## MgVRu2 in P4/mmm
r²SCAN results
colour parameter L*: 81
a* value: 1
yellowness (b*): -2
C*: 2

## tetragonal Hf2NbAl in P4/mmm
r²SCAN results
colour parameter L*: 79
a* value: 1
yellowness (b*): -2
C*: 2

## orthorhombic YScZn in Pnma
r²SCAN results
colour parameter L*: 76
a* value: 1
yellowness (b*): 0.00
C*: 1

## monoclinic NaCuScTe3 in P21/m
r2SCAN+rVV10 results
colour parameter L*: 60
a* value: 4
yellowness (b*): 4
C*: 6

## tetragonal CaYAg2 in P4/mmm
r²SCAN results
colour parameter L*: 72
a* value: 2
yellowness (b*): 2
C*: 3

## orthorhombic BaCa5Mg6 in Cmmm
r²SCAN results
colour parameter L*: 80
a* value: -2
yellowness (b*): -2
C*: 3

## orthorhombic Sr2MgIr2 in Immm
r²SCAN results
colour parameter L*: 73
a* value: 1
yellowness (b*): 4
C*: 4

## Mg4Ga15Al in P4/mmm
r²SCAN results
colour parameter L*: 96
a* value: 0.00
yellowness (b*): 0.00
C*: 0.00

## orthorhombic Ba6Ag5In in Immm
r²SCAN results
colour parameter L*: 65
a* value: -2
yellowness (b*): -18
C*: 18

## rhombohedral Sr2Rh3Pt in R-3m
r²SCAN results
colour parameter L*: 84
a* value: -1
yellowness (b*): 11
C*: 11

## HfCu2Ag in Fm-3m
r²SCAN results
colour parameter L*: 72
a* value: 19
yellowness (b*): 10
C*: 21

## orthorhombic Ca2MgSn5 in Pbam
r²SCAN results
colour parameter L*: 91
a* value: 0.00
yellowness (b*): 3
C*: 3

## hexagonal V2RuN in P63/mmc
r²SCAN results
colour parameter L*: 86
a* value: -1
yellowness (b*): -1
C*: 1

## cubic Ni3PdN in Pm-3m
r²SCAN results
colour parameter L*: 74
a* value: 6
yellowness (b*): 9
C*: 11

## orthorhombic In4SnBi in Pmmn
r²SCAN results
colour parameter L*: 93
a* value: 1
yellowness (b*): 0.00
C*: 1

## cubic ReO3 in Pm-3m
r²SCAN results
colour parameter L*: 77
a* value: 31
yellowness (b*): 71
C*: 78